When an O vacancy near the interface of SiO2 on 4H-SiC(11-20) (2.2 Å into the amorphous SiO2 from interface 2, at a site bonded to 2 Si) is calculated with r2SCAN (remark: one site in one model; shallow levels aren't counted), the energetically favored charge state across the whole 4H-SiC bandgap is 0.00 e.